DFT results

sodium tantalum vanadium oxide (Na₂TaVO₆) (space group R3) by LDA -> highest zone-center phonon frequency of the computed cell 937.3 1/cm
ordered CdTe₀.₅Se₀.₅ (space group P4̄m2) by PET-MAD-S 1.6 (machine-learned potential) -> highest zone-center phonon frequency of the computed cell 165.5 1/cm, ΔE_mix vs. F4̄3m CdSe and F4̄3m CdTe 13.65 meV per atom
ScAl2GaO6 (space group Cm) by PBEsol -> highest zone-center phonon frequency of the computed cell 789.6 1/cm
ordered Sc₀.₂₅Al₀.₇₅N (space group P4̄3m) by MACE-MPA-0 (machine-learned potential) -> highest zone-center phonon frequency of the computed cell 706.5 1/cm, ΔE_mix vs. F4̄3m AlN and F4̄3m ScN 84.49 meV per atom
K-Ag-Au-Bi compound K₄AgAuBi₂ (space group C2/m) by PBE -> highest zone-center phonon frequency of the computed cell 155.9 1/cm, ΔE_mix vs. Cmcm K₂AgBi and Cmcm K₂AuBi -0.210 meV per atom, hole conductivity effective mass (directional harmonic mean) 1.151 m₀, G_Hill 7.35 GPa, isotropic Young's modulus in the Voigt–Reuss–Hill (VRH) scheme 19.00 GPa, νH 0.292
indium phosphide (InP) by GFN1-xTB (tight binding) -> highest zone-center phonon frequency of the computed cell 330.4 1/cm
Pb₃SiGe₄ (space group P4̄3m) by PET-MAD-S 1.6 (machine-learned potential) -> highest zone-center phonon frequency of the computed cell 328.0 1/cm, ΔE_mix vs. F4̄3m SiGe and F4̄3m PbGe 39.30 meV per atom
ordered In₀.₂₅Ga₀.₇₅Sb (space group P4̄3m) by PBEsol -> highest zone-center phonon frequency of the computed cell 209.9 1/cm, ΔE_mix vs. F4̄3m InSb and F4̄3m GaSb 11.57 meV per atom
Sn2GeSi2CN8 (space group Pm) by PET-OMat-S+D3(BJ) (machine-learned potential) -> highest zone-center phonon frequency of the computed cell 1210 1/cm
B1 zinc selenide by optB88-vdW -> highest zone-center phonon frequency of the computed cell 159.3 1/cm
ordered In₀.₅Al₀.₂₅Ga₀.₂₅As₀.₇₅Sb₀.₂₅ (space group Pm) by r²SCAN -> highest zone-center phonon frequency of the computed cell 337.5 1/cm, ΔE_mix vs. Amm2 In₂Ga₂As₃Sb and Amm2 In₂Al₂As₃Sb 0.556 meV per atom
LuBiV2O8 (space group I-4) by PBEsol -> highest zone-center phonon frequency of the computed cell 815.7 1/cm, ΔE_mix vs. I41/a BiVO₄ and I41/a LuVO₄ 7.135 meV per atom, hole conductivity effective mass (directional harmonic mean) 1.424 m₀
zirconium niobium molybdenum carbide (ZrNb₂Mo₃C₆) (space group P2/m) by MACE-MPA-0 (machine-learned potential) -> highest zone-center phonon frequency of the computed cell 649.3 1/cm
Sn8Ge4PbSi3 (space group P3m1) by PET-OMAD-S (machine-learned potential) -> highest zone-center phonon frequency of the computed cell 312.0 1/cm, ΔE_mix vs. P3m1 Sn₂GeSi and P3m1 Sn₂GePb -2.142 meV per atom
BC₂P (space group Pmm2) by PBEsol -> highest zone-center phonon frequency of the computed cell 1024 1/cm
ordered In₀.₇₅Ga₀.₂₅P₀.₂₅As₀.₅Sb₀.₂₅ (space group Pm) by PBEsol -> highest zone-center phonon frequency of the computed cell 327.9 1/cm, ΔE_mix vs. Pmm2 In₄PAs₂Sb and Pmm2 Ga₄PAs₂Sb 9.081 meV per atom
ordered LuAl₀.₅Ga₀.₅B₄ (space group Amm2) by r²SCAN -> highest zone-center phonon frequency of the computed cell 980.2 1/cm, ΔE_mix vs. Cmmm LuAlB₄ and Cmmm LuGaB₄ 1.425 meV per atom
Li₈SO₃ (space group Pm3̄m) by PBE -> highest zone-center phonon frequency of the computed cell 723.4 1/cm
cadmium nickel oxide (CdNi₂O₄) (space group Fd3̄m) by SevenNet-0 (machine-learned potential) -> highest zone-center phonon frequency of the computed cell 527.3 1/cm
ordered Al₀.₇₅Ga₀.₂₅N (space group P4̄3m) by PBE -> highest zone-center phonon frequency of the computed cell 691.8 1/cm, ΔE_mix vs. F4̄3m AlN and F4̄3m GaN 1.281 meV per atom
lead germanide (PbGe) (space group F4̄3m) by PET-OMAD-S (machine-learned potential) -> highest zone-center phonon frequency of the computed cell 179.9 1/cm
3C-SiC (space group F-43m) by rVV10 -> highest zone-center phonon frequency of the computed cell 796.0 1/cm, alloy formation energy referenced to the Fd3̄m phases of carbon and silicon -257.3 meV per atom
zinc-blende SiGe (space group F-43m) by PBE -> highest zone-center phonon frequency of the computed cell 398.5 1/cm
zinc telluride (ZnTe) by PBE -> highest zone-center phonon frequency of the computed cell 144.8 1/cm